Simulation summary

r2SCAN gives GaHfN2 in Pm a ΔEf of -1.26 eV atom⁻¹.

r2SCAN gives tetragonal CuZr2Si in I-4m2 a ΔEf of -0.62 eV atom⁻¹.

r2SCAN gives Rh2Si3Bi in P21/m a ΔEf of -0.50 eV atom⁻¹.

r2SCAN predicts that orthorhombic GaWSi in Pbcm has a ΔEf of -0.13 eV atom⁻¹.

r2SCAN gives tetragonal Ti4O5 in I4/m a ΔEf of -2.95 eV atom⁻¹.

r2SCAN gives Hf2O3 in P42/nmc a ΔEf of -3.32 eV atom⁻¹.

r2SCAN gives orthorhombic SnSr3S5 in Pbcn (no spin) a ΔEf of -1.75 eV atom⁻¹.

LAK gives rhombohedral Zn3Si5P6 in R3 a ΔEf of -0.37 eV atom⁻¹.

r2SCAN gives monoclinic TaMg2O4 in P2 (no spin) a ΔEf of -2.90 eV atom⁻¹.

r2SCAN predicts that α-NaFeO2-type HfSrN2 has a ΔEf of -1.60 eV atom⁻¹.

PBEsol gives Zr8CoNi5Pd3Pb8 in R3m a ΔEf of -0.42 eV atom⁻¹.

r2SCAN+rVV10 predicts that GaTiAsO6 in P21/c has a ΔEf of -2.26 eV atom⁻¹.

HSEsol predicts that rhombohedral TiLi3CsS4 in R3m has a ΔEf of -1.48 eV atom⁻¹.

r2SCAN gives tetragonal VHfO4 in I4_1/a a ΔEf of -3.18 eV atom⁻¹.

r2SCAN predicts that hexagonal Bi3RhCa3 in P-6m2 has a ΔEf of -0.72 eV atom⁻¹.

r2SCAN gives Ca2Fe3RuGe4 in P1 a ΔEf of -0.37 eV atom⁻¹.